DFT results

tetragonal Co8Al(1 0 0) surface (space group I4/mmm), 11.1 Å thick film
functional: HSE
electron work function: 4.01 eV